Computed values

Calculations on trigonal SnSi5 (P3m1) with LDA yield a Hill shear modulus of 52.53 GPa, a Hill-averaged Young's modulus of 130.2 GPa, an elastic stiffness c11 of 156.2 GPa, an elastic stiffness c12 of 51.04 GPa, an elastic stiffness c13 of 39.41 GPa and an elastic stiffness c33 of 177.2 GPa.
Calculations on monoclinic BaSr7Sn16 (Pm) with PET-OMAD-S (machine-learned potential) yield a Hill shear modulus of 12.19 GPa, a Hill-averaged Young's modulus of 31.69 GPa, a highest zone-center phonon frequency of the computed cell of 171.8 cm-1, an energy relative to the composition-weighted average of BaSn2 and SrSn2 in their Pnma forms of 5.529 meV atom⁻¹, a Hill-averaged Poisson ratio of 0.300 and a polycrystalline longitudinal elastic wave velocity v_l of 2.691 km s⁻¹.
With PET-MAD-S 1.6 (machine-learned potential), we obtain for rhombohedral SrCaS2 (R-3m) a Hill shear modulus of 36.55 GPa, a Hill-averaged Young's modulus of 89.99 GPa, an elastic stiffness c11 of 101.3 GPa, an elastic stiffness c12 of 29.60 GPa, an elastic stiffness c13 of 36.19 GPa and an elastic stiffness c33 of 95.27 GPa.
Calculations on Zn6HgSe3Te4 (R3m) with Stillinger-Weber (force field) yield a Hill shear modulus of 25.10 GPa, a Hill-averaged Young's modulus of 66.80 GPa, an elastic stiffness c11 of 107.8 GPa, an elastic stiffness c12 of 52.53 GPa, an elastic stiffness c13 of 43.85 GPa and an elastic stiffness c33 of 97.09 GPa.
Calculations on orthorhombic YAlC (Cmcm) with PET-OMat-S (machine-learned potential) yield a Hill shear modulus of 72.63 GPa, a Hill-averaged Young's modulus of 173.7 GPa, a Hill-averaged Poisson ratio of 0.196, a polycrystalline longitudinal elastic wave velocity v_l of 6.673 km s⁻¹, a speed of sound (shear waves, polycrystal) of 4.105 km s⁻¹ and a θ_D from elastic constants of 530.5 K.
With SevenNet-l3i5 (machine-learned potential), we obtain for monoclinic Ga2BAlN3P (Pm) a Hill shear modulus of 70.79 GPa, a Hill-averaged Young's modulus of 182.2 GPa, a Hill-averaged Poisson ratio of 0.287, a polycrystalline longitudinal elastic wave velocity v_l of 7.266 km s⁻¹, a speed of sound (shear waves, polycrystal) of 3.972 km s⁻¹ and a θ_D from elastic constants of 583.0 K.
Calculations on monoclinic Zr6Al2GaN3 (C2/m) with SevenNet-0 (machine-learned potential) yield a Hill shear modulus of 42.64 GPa, a Hill-averaged Young's modulus of 116.0 GPa, a highest zone-center phonon frequency of the computed cell of 456.3 cm-1, an energy relative to the composition-weighted average of Zr2GaN and Zr2AlN in their R-3m forms of 2.208 meV atom⁻¹, a Hill-averaged Poisson ratio of 0.360 and a polycrystalline longitudinal elastic wave velocity v_l of 5.743 km s⁻¹.
Calculations on trigonal MgIn2SnO6 (P-3m1) with rVV10 yield a Hill shear modulus of 28.63 GPa, a Hill-averaged Young's modulus of 78.76 GPa, an elastic stiffness c11 of 186.8 GPa, an elastic stiffness c12 of 100.8 GPa, an elastic stiffness c13 of 93.80 GPa and an elastic stiffness c33 of 94.59 GPa.
Calculations on tetragonal Ba2SrLa3Ca6 (I4mm) with PET-OMat-S (machine-learned potential) yield a Hill shear modulus of 9.22 GPa, a Hill-averaged Young's modulus of 23.14 GPa, a highest zone-center phonon frequency of the computed cell of 151.6 cm-1, an energy relative to the composition-weighted average of BaSr2Ca3 and BaLa2Ca3 in their P4/mmm forms of 13.23 meV atom⁻¹, a Hill-averaged Poisson ratio of 0.255 and a polycrystalline longitudinal elastic wave velocity v_l of 2.994 km s⁻¹.
Calculations on hexagonal AgCu2Pt (P-6m2) with EAM (force field) yield a Hill shear modulus of 34.93 GPa, a Hill-averaged Young's modulus of 94.53 GPa, an elastic stiffness c11 of 195.9 GPa, an elastic stiffness c12 of 119.0 GPa, an elastic stiffness c13 of 57.80 GPa and an elastic stiffness c33 of 141.6 GPa.
With PBEsol, we obtain for orthorhombic Al4NP3 (Amm2) a Hill shear modulus of 49.61 GPa, a Hill-averaged Young's modulus of 127.2 GPa, a Hill-averaged Poisson ratio of 0.283, a hardness (Vickers, empirical estimate) of 7.490 GPa, a polycrystalline longitudinal elastic wave velocity v_l of 8.018 km s⁻¹ and a speed of sound (shear waves, polycrystal) of 4.413 km s⁻¹.
With PET-OMAD-S (machine-learned potential), we obtain for B2 MgSc (Pm-3m) a Hill shear modulus of 23.13 GPa, a Hill-averaged Young's modulus of 59.61 GPa, an elastic stiffness c11 of 56.01 GPa, an elastic stiffness c12 of 42.52 GPa, an elastic stiffness c44 of 49.28 GPa and a Hill-averaged Poisson ratio of 0.289.
With PET-OMat-S (machine-learned potential), we obtain for hexagonal TiAuIn (P6_3/mmc) a Hill shear modulus of 40.73 GPa, a Hill-averaged Young's modulus of 107.9 GPa, an elastic stiffness c11 of 185.3 GPa, an elastic stiffness c12 of 105.4 GPa, an elastic stiffness c13 of 46.40 GPa and an elastic stiffness c33 of 169.2 GPa.
Calculations on tetragonal Ti3Mo3C4N2 (P4mm) with PET-OMAD-S (machine-learned potential) yield a Hill shear modulus of 140.9 GPa, a Hill-averaged Young's modulus of 362.0 GPa, an elastic stiffness c11 of 465.4 GPa, an elastic stiffness c12 of 245.6 GPa, an elastic stiffness c13 of 138.8 GPa and an elastic stiffness c33 of 550.1 GPa.
Calculations on Mg5PdSn (P4/mmm) with PET-MAD-S 1.6 (machine-learned potential) yield a Hill shear modulus of 29.76 GPa, a Hill-averaged Young's modulus of 74.83 GPa, an elastic stiffness c11 of 92.75 GPa, an elastic stiffness c12 of 24.03 GPa, an elastic stiffness c13 of 39.14 GPa and an elastic stiffness c33 of 72.33 GPa.
With PBEsol, we obtain for orthorhombic Mg3HfTi2Ir3Ga3 (Imm2) a Hill shear modulus of 58.43 GPa, a Hill-averaged Young's modulus of 156.1 GPa, a highest zone-center phonon frequency of the computed cell of 365.4 cm-1, an energy relative to the composition-weighted average of MgTiIrGa and MgHfIrGa in their F-43m forms of 1.315 meV atom⁻¹, a Hill-averaged Poisson ratio of 0.336 and a polycrystalline longitudinal elastic wave velocity v_l of 4.781 km s⁻¹.
With PBEsol, we obtain for rhombohedral AuInS2 (R-3m) a Hill shear modulus of 14.63 GPa, a Hill-averaged Young's modulus of 40.89 GPa, an elastic stiffness c11 of 74.68 GPa, an elastic stiffness c12 of 36.38 GPa and an elastic stiffness c13 of 57.37 GPa.
With GAM, we obtain for tetragonal Hg3ZnSe4 (I-42m) a Hill shear modulus of 15.17 GPa, a Hill-averaged Young's modulus of 39.97 GPa, an elastic stiffness c11 of 48.50 GPa, an elastic stiffness c12 of 30.38 GPa, an elastic stiffness c13 of 30.33 GPa and an elastic stiffness c33 of 48.44 GPa.
Calculations on cubic IrRh7 (Fm-3m) with GFN1-xTB (tight binding) yield a Hill shear modulus of 92.07 GPa, a Hill-averaged Young's modulus of 239.0 GPa, an elastic stiffness c11 of 305.7 GPa, an elastic stiffness c12 of 143.1 GPa, an elastic stiffness c44 of 100.0 GPa and a Hill-averaged Poisson ratio of 0.298.
With PET-OMat-S (machine-learned potential), we obtain for orthorhombic Au5Al3 (Cmmm) (remark: doubtful: it relaxed to a cell whose proportions differ from the given one's by over 8%) a Hill shear modulus of 8.01 GPa, a Hill-averaged Young's modulus of 23.48 GPa, a Hill-averaged Poisson ratio of 0.467, a polycrystalline longitudinal elastic wave velocity v_l of 3.132 km s⁻¹, a speed of sound (shear waves, polycrystal) of 0.782 km s⁻¹ and a θ_D from elastic constants of 103.6 K.
Calculations on AlB3P2As2 (Cmm2) with PET-OMat-S (machine-learned potential) yield a Hill shear modulus of 83.39 GPa, a Hill-averaged Young's modulus of 202.1 GPa, a Hill-averaged Poisson ratio of 0.212, a hardness (Vickers, empirical estimate) of 12.59 GPa, a polycrystalline longitudinal elastic wave velocity v_l of 7.825 km s⁻¹ and a speed of sound (shear waves, polycrystal) of 4.733 km s⁻¹.
With PET-OMat-S (machine-learned potential), we obtain for hexagonal YHfPt4Si2 (P-6m2) a Hill shear modulus of 59.62 GPa, a Hill-averaged Young's modulus of 159.1 GPa, an elastic stiffness c11 of 257.8 GPa, an elastic stiffness c12 of 171.3 GPa, an elastic stiffness c13 of 97.62 GPa and an elastic stiffness c33 of 215.8 GPa.
With PBEsol, we obtain for rhombohedral NaAlHf2O6 (R3) a Hill shear modulus of 85.93 GPa, a Hill-averaged Young's modulus of 218.2 GPa, an elastic stiffness c11 of 291.0 GPa, an elastic stiffness c12 of 122.5 GPa, an elastic stiffness c13 of 88.48 GPa and an elastic stiffness c33 of 250.9 GPa.
With PBEsol, we obtain for hexagonal KCdP (P-6m2) a Hill shear modulus of 19.46 GPa, a Hill-averaged Young's modulus of 48.84 GPa, an elastic stiffness c11 of 99.92 GPa, an elastic stiffness c12 of 41.87 GPa and an elastic stiffness c13 of 6.58 GPa.